Simulation summary

CaPd4O8 [#166] was studied in MACE-MPA-0 (machine-learned potential), where its formation energy per atom equals -0.92 eV/atom.
FeNi3Si2 [#187] was studied in r²SCAN, where its formation energy per atom equals -0.34 eV/atom.
MnCo4Ni [P2/m] was studied in r²SCAN, where its formation energy per atom equals -0.05 eV/atom.
ScBiS3 [#2] (P-1 ordering, 58% unlike pairs) was studied in GGA-PBEsol, where its formation energy per atom equals -1.14 eV/atom.
Within HSE06, CaLa2O4 [Fd-3m] is found to have a formation energy per atom of -3.30 eV/atom.
SrNiCl6 [R-3] was studied in r²SCAN, where its formation energy per atom equals -1.32 eV/atom.
Within vdW-DF2, ordered Hg0.6Zn0.4Se [#8] is found to have a formation energy per atom of -0.29 eV/atom.
Cd5PbS3Se3 [#156] was studied in PBEsol+D3(BJ) (remark: doubtful: it includes the strain energy of another functional's geometry), where its formation energy per atom equals -0.49 eV/atom.
SnZnSi2O6 [#146] was studied in rev-vdW-DF2, where its formation energy per atom equals -2.25 eV/atom.
Within LDA, HgRu2P [#63] (remark: doubtful: it includes the strain energy of another functional's geometry) is found to have a formation energy per atom of -0.28 eV/atom.
ScZrP2 [#227] was studied in MACE-MPA-0 (machine-learned potential), where its formation energy per atom equals -1.46 eV/atom.
Within MACE-MPA-0 (machine-learned potential), In2MnHf2S6 [#12] is found to have a formation energy per atom of -1.05 eV/atom.